First-principles data

When ScIn3N4 [P3m1] (-1.6% biaxial strain in the (0001) plane) is calculated with DFT (PBEsol), the volume is 14.8 Å³ per atom.

When cubic spinel germanium(IV) nitride is calculated with DFT (PBE), the theoretical smallest direct gap is 2.265 eV.

When Fe3Ge [Pm-3m] is calculated with DFT-LDA, the net magnetic moment is 1.47 μB per atom. When it is measured, the saturation moment per atom is 1.65 μB (cubic L1_2 (ε1), 0 K).

When TaVCN [P31m] (uniaxial strain ∥ [11-20]: -1.5%) is calculated with PET-OMat-S (machine-learned potential), the energy relative to the unstrained cell is 3.763 meV/atom and the uniaxial stress, positive in tension is -8.040 GPa.

When LiAgF4 [P21/c] is calculated with PBE0@PBE, the theoretical band gap is 4.52 eV.

We ran DFT-LDA on Ge2ZrSnO6 [P4/mmm] and found that its bulk modulus is 182 GPa.

When MgZnNF [P-6m2] (-1% isotropic strain within the (0001) plane) is calculated with DFT (PBEsol), the energy relative to the unstrained cell is 2.298 meV/atom and the mean in-plane stress, positive in tension is -2.894 GPa.

When ZrHfO4 [P4/mmm] is calculated with DFT (PBEsol) (remark: doubtful: it includes the strain energy of another functional's geometry), the formation energy is -3.51 eV per atom.